First-principles data

rhombohedral Eu2PI (R-3m, no. 166) was studied in GGA-PBE, where its ρ_calc equals 6.06 g/cm³, its decomposition energy ΔE_d (compound minus competing phases) equals -52 meV per atom, its atomization energy per atom equals 3.62 eV/atom and its DOS(E_F) equals 0.62 per eV per atom. monoclinic C3H3S2Br (P2_1/m, no. 11) was studied in r²SCAN+D4, where its ΔE_f equals 0.01 eV/atom. trigonal Rb2CuFeCl6 (P-3m1, no. 164) was studied in r²SCAN+rVV10 (remark: the magnetic order is undecided), where its maximum local magnetic moment equals 3.84 μ_B, its magnetization equals 0.00 T and its energy change from FM to the most stable non-FM ordering equals -4 meV per magnetic atom. Within r²SCAN+rVV10, orthorhombic CsRbS3 (Cmc2_1, no. 36) is found to have a magnetic moment of 0.00 μB per atom. Li5Mn3F12 (P-1) was studied in r²SCAN, where its ΔE_f equals -3.01 eV/atom. Within r²SCAN, triclinic Li3Co2(PO4)(P2O7) (P1, no. 1) (element: Li) is found to have a hull distance of the fully Li-depleted structure of 54 meV per atom. orthorhombic NO2 (Cmc2_1, no. 36) was studied in r²SCAN+D4, where its theoretical direct gap E_g^dir equals 2.36 eV. Within r²SCAN, trigonal LuCuZnAs2 (P3m1, no. 156) is found to have a modulus of rigidity (G) of 40.8 GPa and a Young's modulus (Y) of 106 GPa. perovskite KNiF3 (Pm-3m, no. 221) was studied in r²SCAN linear response, Monte Carlo, where its AFM transition temperature T_N from linear-response J_ij equals 295 K. When it is measured, the Néel temperature is 246 K (perovskite, single crystal). Within r²SCAN, cubic Ti3Tl (Pm-3m, no. 221) (nonmagnetic calculation) is found to have a ΔE_f of -0.01 eV/atom. monoclinic MgBe4TeSe4 (P2_1, no. 4) was studied in r²SCAN, where its clamped-ion permittivity ε_∞ computed with the r2SCAN functional equals 5.63. Within r²SCAN, cubic Mn3Rh4As (Im-3m, no. 229) is found to have a magnetic moment of 1.76 μB per atom. trigonal K2LiCrBr6 (P-3m1, no. 164) was studied in r²SCAN, where its r2SCAN saturation magnetization μ_0M_s equals 0.00 T. Within r²SCAN+rVV10, tetragonal WOCl3 (P4_2nm, no. 102) is found to have a ρ_calc of 4.70 g/cm³, a decomposition energy ΔE_d (compound minus competing phases) of -14 meV per atom and an atomization energy per atom of 4.52 eV/atom. Within HSE, trigonal Th2PaO6 (P-3m1, no. 164) is found to have a theoretical direct gap E_g^dir of 1.73 eV and a ρ_calc of 10.23 g/cm³. triclinic H2S3Cl3F3 (P1, no. 1) (nonmagnetic calculation) was studied in r²SCAN+D4, where its ΔE_f equals -0.83 eV/atom. Within r²SCAN, PdInSn (F-43m) is found to have a magnetic moment of 0.00 μB per atom. orthorhombic K2Cu2GeS4 (C222, no. 21) was studied in r²SCAN+rVV10, where its magnetic moment equals 0.00 μB per atom. Within r²SCAN, cubic Co21B6Sb2 (Fm-3m, no. 225) is found to have a maximum local magnetic moment of 2.11 μ_B, a magnetization of 1.00 T, a spin polarization ratio at the Fermi energy (absolute value) of 40 % and an energy change from FM to the most stable non-FM ordering of 24 meV per magnetic atom. cubic Fe3ZnH (Pm-3m, no. 221) was studied in r²SCAN, where its ρ_calc equals 7.85 g/cm³, its decomposition energy ΔE_d (compound minus competing phases) equals -14 meV per atom, its atomization energy per atom equals 3.58 eV/atom and its DOS(E_F) equals 0.36 per eV per atom. Cu3MnO4 (Pmma) was studied in a study of an altermagnet's splitting in HSE06 (with r²SCAN's k-mesh correction) (remark: from a coarse k-mesh), where its mean altermagnetic spin-splitting energy calculated with the HSE06 hybrid functional equals 0.015 eV. tetragonal CsPdTl (P4/nmm, no. 129) was studied in r²SCAN, where its ΔE_f equals -0.20 eV/atom. Within derived from r²SCAN and from AFQMC on cohesion (with the RPA's size correction), ilmenite-type MgGeO3 (R-3) is found to have an AFQMC cohesive energy density of 0.533 eV/Å³. rhombohedral GdOF (gap: HSE06, wavelength: 589, thickness: 500) was studied in r²SCAN with independent particles and HSE06's gap, where absorption reaches 1 per μm, where its absorption onset (α = 1 μm⁻¹) equals 6.39 eV.